First-principles data

LiNiFeV₂O₈ (P1̄), element: Li | DFT (r2SCAN) | average lithium binding energy E_b: 4.18 eV/atom | average potential vs. Li metal for complete Li removal: 4.18 V | volume expansion on Li insertion, relative to the empty host: 14.2 % | energy above competing phases after complete Li removal: 46 meV per atom | mean Li extraction potential from full to zero Li content: 4.18 V
LiCoMnO4 (Imma), element: Li | PBE+U | average lithium binding energy E_b: 4.69 eV/atom | average potential vs. Li metal for complete Li removal: 4.69 V | volume expansion on Li insertion, relative to the empty host: 1.3 %
Li₂V(PO₄)F₂ (C2), element: Li | DFT (r2SCAN) | average lithium binding energy E_b: 4.04 eV/atom | average potential vs. Li metal for complete Li removal: 4.04 V | volume expansion on Li insertion, relative to the empty host: 11.2 % | energy above competing phases after complete Li removal: 82 meV per atom | theoretical gravimetric energy density (Li-ion cathode): 1095 Wh/kg
LiNi2O4 (Imma), element: Li | r²SCAN+U | average lithium binding energy E_b: 4.51 eV/atom | average potential vs. Li metal for complete Li removal: 4.51 V | volume expansion on Li insertion, relative to the empty host: 7.6 % | energy above competing phases after complete Li removal: 139 meV per atom | mean Li extraction potential from full to zero Li content: 4.51 V
LiMn₂O₂(AsO₄) (P1̄), element: Li | r²SCAN+U | average lithium binding energy E_b: 3.83 eV/atom | average potential vs. Li metal for complete Li removal: 3.83 V | volume expansion on Li insertion, relative to the empty host: 4.8 % | energy above competing phases after complete Li removal: 49 meV per atom | mean Li extraction potential from full to zero Li content: 3.83 V
LiCaNiF₆ (C2/c) | DFT (r2SCAN) | average lithium binding energy E_b: 5.59 eV/atom | volume expansion on Li insertion, relative to the empty host: 1.8 % | average potential vs. Li metal for complete Li removal: 5.59 V | energy above competing phases after complete Li removal: 7 meV per atom | hull distance of the fully Li-depleted structure: 7 meV per atom
Li2Ni3F12 (P-1), element: Li | DFT (r2SCAN) | average lithium binding energy E_b: 6.90 eV/atom | average potential vs. Li metal for complete Li removal: 6.90 V | volume expansion on Li insertion, relative to the empty host: 2.5 % | energy above competing phases after complete Li removal: 22 meV per atom | mean Li extraction potential from full to zero Li content: 6.90 V
Li₂V₅O₁₂ (P1), element: Li | r²SCAN+U | average lithium binding energy E_b: 3.53 eV/atom | average potential vs. Li metal for complete Li removal: 3.53 V | volume expansion on Li insertion, relative to the empty host: 5.1 % | energy above competing phases after complete Li removal: 60 meV per atom